DFT results

Formula  Space group  Case  Functional  Remark  Result
Ti<sub>3</sub>S<sub>4</sub>Se<sub>2</sub>  No. 156  P<sub>Se</sub> (site 2 of 2), 1-in-8 replacement  r²SCAN+SOC  -  density of states within about 0.4 eV of the Fermi level 0.222 states/eV per atom
MoWNb<sub>2</sub>Se<sub>8</sub>  No. 156  neutral V<sub>Nb</sub> (site 2 of 2), 36-atom host supercell  rVV10  -  density of states within about 0.4 eV of the Fermi level 0.410 states/eV per atom
FeInF<sub>3</sub>  No. 221  Rh<sub>Fe</sub>, 1-in-7 replacement  DFT-r2SCAN  doubtful: the cells may differ in a second way, such as a distortion that only some of them made, so their differences needn't come from the stated change  density of states within about 0.4 eV of the Fermi level 0.214 states/eV per atom
Ag<sub>10</sub>TiHf  No. 139  -  DFT-r2SCAN  -  density of states within about 0.4 eV of the Fermi level 0.550 states/eV per atom; energy of mixing from HfAg5 and TiAg5 in the P4/mmm structure -2.690 meV/atom
BiMnCaSrO<sub>6</sub>  No. 8  -  DFT-PBEsol  -  density of states within about 0.4 eV of the Fermi level 0.221 states/eV per atom; spin polarisation near the Fermi level 16.11 %; largest spin moment on one atom 2.683 μB; energy of mixing from Ca2MnBiO6 and Sr2MnBiO6 in the C2/m structure 5.342 meV/atom
Sn<sub>2</sub>Y  No. 70  -  DFT-r2SCAN  -  density of states within about 0.4 eV of the Fermi level 0.449 states/eV per atom
TiNb<sub>2</sub>SiC<sub>4</sub>  No. 156  -  MN15-L  -  density of states within about 0.4 eV of the Fermi level 0.425 states/eV per atom
Zr3Ti3GaSb2  P-62m  neutral Sb interstitial, 27-atom cell  DFT-r2SCAN  -  density of states within about 0.4 eV of the Fermi level 0.642 states/eV per atom
Bi<sub>2</sub>VZr<sub>3</sub>Hf<sub>3</sub>  No. 157  neutral native vanadium interstitial, 27-atom host supercell  DFT-PBEsol  doubtful: the average over energy may be far from the value at the Fermi level itself, and can even change the other way  density of states within about 0.4 eV of the Fermi level 0.864 states/eV per atom
RuV<sub>8</sub>  No. 139  Cr<sub>V</sub> (next to 2 Ru and 6 V), 1-in-24 replacement  DFT-HSE06  doubtful: the cells may differ in a second way, such as a distortion that only some of them made, so their differences needn't come from the stated change  density of states within about 0.4 eV of the Fermi level 0.826 states/eV per atom
CrCoAs<sub>2</sub>  No. 31  (100)-oriented surface, 6.9 Å slab  HSEsol  -  density of states within about 0.4 eV of the Fermi level 0.319 states/eV per atom; spin polarisation near the Fermi level 5.35 %; largest spin moment on one atom 3.382 μB
Rh4Cu5  I4/mmm  Ni substituting for Cu (next to 4 Cu and 8 Rh), 1 in 15  N12  -  density of states within about 0.4 eV of the Fermi level 1.133 states/eV per atom
Zr<sub>6</sub>Sc<sub>2</sub>SO  No. 225  -  DFT-PBEsol  -  density of states within about 0.4 eV of the Fermi level 0.812 states/eV per atom; shear modulus (Hill average) 57.38 GPa; Young's modulus (Hill average) 148.0 GPa; highest zone-centre vibration of the computed cell 525.4 cm⁻¹; energy of mixing from ScZr3O and ScZr3S in the Pm-3m structure -50.12 meV/atom; Poisson's ratio (Hill average) 0.289
GaNbZr  No. 139  Cd<sub>Ga</sub>, 1-in-10 replacement  DFT-PBEsol  -  density of states within about 0.4 eV of the Fermi level 0.794 states/eV per atom
Al<sub>8</sub>IrAgCo<sub>6</sub>  No. 221  -  DFT-r2SCAN  -  density of states within about 0.4 eV of the Fermi level 0.362 states/eV per atom; spin polarisation near the Fermi level 33.45 %
AlCoFe  No. 156  neutral V<sub>Fe</sub> (14-fold site), 36-atom host supercell  DFT-HSE06  -  density of states within about 0.4 eV of the Fermi level 0.319 states/eV per atom; spin polarisation near the Fermi level -16.62 %; net spin moment of the cell 44.35 μB; largest spin moment on one atom 3.151 μB